First-principles data

WGeSiO<sub>6</sub> [P2, #3], -1.5% uniaxial deformation along [001] by MACE-MPA-0 (machine-learned potential) -> ΔE vs. the undeformed cell 0.313 meV atom⁻¹, uniaxial stress (tension positive) -0.377 GPa
ScGe<sub>2</sub>TaO<sub>6</sub> [Fm-3m, #225] by GGA-PBE -> lowest q = 0 optical phonon frequency ν<sub>opt</sub> (minus sign if imaginary) -255.5 cm-1
Er<sub>2</sub>HoMn<sub>11</sub>C<sub>4</sub> [Cmmm, #65] by GGA-PBE -> volume 12.2 Å3/atom
Ba<sub>6</sub>AgIn [P-6m2, #187] by MACE-MPA-0 (machine-learned potential) -> volume 46.2 Å3/atom